Simulation summary

- clean TiN(100) surface, reaction Ru(dmbd)(CO)3 → Ru(dmbd)(CO)2* + CO* (Ru(dmbd)(CO)3 = tricarbonyl(2,3-dimethylbutadiene)ruthenium) at a full inhibitor layer of acetic acid (bound by AcOH → C2H3O2* + ½ H2; 5.6 per nm²), 1.78 nm² cell: rev-vdW-DF2//r²SCAN+rVV10 (remark: not checked against measurements; from a constrained structure, not a true saddle; its electronic state is in doubt) ΔE‡ (from the adsorbed state) 3.55 eV
- a-InGaZnO$_4$ with OH coverage of 6.9 nm⁻², Si atom (bonded to 4 Cl, and to 2 O of the surface) of intact adsorbed SiCl4, coverage 0.86 per nm²: HSE06 ΔSCF on r²SCAN+rVV10 geometries (remark: not checked against measurements; one small patch, and a learned potential made the glass; the surface is metastable, as it has a lower form; at best metastable, as a reacted form is lower) Si 2p3/2 CLS relative to Si coordinated to 4 Cl in an isolated SiCl$_4$ molecule -1.83 eV
- Al(CH$_3$)$_2$ on the Al-terminated (100) surface of RuAl: rev-vdW-DF2 smallest bond length between Al of the adsorbate and Ru of the surface 2.48 Å, shortest adsorbate-surface Al-Al bond length 2.60 Å, smallest bond length between C of the adsorbate and Al of the surface 2.37 Å, longest Al–C bond in the adsorbed species 2.09 Å, longest C–H bond in the adsorbed species 1.11 Å
- pair of neutral Ga and Cd atoms in vacuum, lowest electronic state found, classical scattering by the repulsive part of the potential, by centre-of-mass energy: scalar-relativistic CCSD(T) (remark: not checked against measurements) diffusion cross section at 100 eV 4.46 Å², diffusion cross section at 300 eV 2.87 Å²
- 7 at.% F-doped silica glass (SiOF) modeled as Si$_{36}$F$_8$O$_{68}$, reaction Si-F + H2O → Si-OH + HF of one molecule with one Si-F bond, at one 1.58 Å bond picked as typical, with the attacked Si bonded to F at 1.58, O at 1.60, O at 1.61 and O at 1.61 Å, and the leaving F to 1 Si: r²SCAN+rVV10 (remark: barely checked against measurements; the glass is a bond-switching model; probably about 0.2 eV too low, to judge by coupled cluster on molecules) E$_{TS}$ (vs. free gas + empty glass) 0.86 eV, activation energy E$_a$ from the lowest-energy pre-reaction state at the bond 0.93 eV
- cobalt (Fm$\bar{3}$m), interstitial O diffusion, ferromagnetic: RPBE (remark: this method missed its lab check on diffusivities) migration barrier for 3D diffusion without ZPE correction 0.90 eV, migration energy for three-dimensional diffusion including zero-point energy 0.90 eV
- perovskite polymorph of SrTiO$_3$, (110) film clamped to the lattice of SrVO3, space group Imm2, pseudocubic axes a ≤ b: r²SCAN+rVV10 (remark: not checked against measurements; functionals disagree on whether it's polar; the cell is polar, so this may be a frozen ferroelectric's response; omits the quantum motion that keeps real SrTiO3 non-polar) polarization estimated from nominal ionic charges 3.1 μC/cm2
- one N atom replacing one O atom in amorphous In-Ga oxide (In:Ga atomic ratio 1:1), at an O site originally bonded to Ga at 1.82 Å, Ga at 2.01 Å, In at 2.16 Å, In at 2.20 Å: DFT-HSE06 (remark: a learned potential made the glass; not checked against measurements, and a related check on crystals missed; one site in one model; includes a lasting rearrangement of the glass) energy of the oxygen vacancy filling reaction with half a molecule of N$_2$ (defect charge 0 unfilled and -1 filled, Fermi level at the conduction band minimum, negative if favoured) 0.84 eV, energy of the oxygen vacancy filling reaction with half a molecule of N$_2$ (defect charge +2 unfilled and -1 filled, Fermi level at the conduction band minimum, negative if favoured) 1.42 eV
- step in which adsorbed NbI$_5$ and adsorbed SiCl$_3$ react to give adsorbed NbI$_4$ and adsorbed SiCl$_3$I on Si-terminated NbSi$_2$(10$\bar{1}$2): optB88-vdW//rev-vdW-DF2 (remark: the same calculation in rev-vdW-DF2 missed its lab check; further bonds break past the saddle) reaction barrier referenced to the separately adsorbed reactants 0.55 eV
- monoclinic HfO2 (P21/c), Fe on Hf's site, in its lowest form at each charge: DFT-r2SCAN (remark: not checked against measurements) (-/2-) level relative to the valence band maximum 3.12 eV, pressure dependence of the (-1/-2) level above E$_V$, d(E$_T$ − E$_V$)/dP 31 meV/GPa, linear pressure coefficient of E$_{CBM}$ − ε(-1/-2) -25 meV/GPa
- α-cristobalite SiO2(101) with 4.9 single silanols per nm², band of the bend of OH bonded to Si (mixed with the Si-O stretch of OH bonded to Si; the lower in wavenumber of 2 such; 2 modes per cell) at the reacting site before the step O-H* + MoOCl4 → O-MoOCl3* + HCl, 1.6 nm² cell: rev-vdW-DF2 (remark: such values missed their lab check in r2SCAN+rVV10) intensity-weighted average harmonic wavenumber 901 cm-1
- the gas-phase ion-pair formation e⁻ + SH(OMe) → S(OMe)⁺ + H⁻ + e⁻: B2GP-PLYP-D3(BJ)//ωB97X-D3(BJ) (remark: not checked against measurements) reaction threshold energy from thermochemistry at 0 K 11.43 eV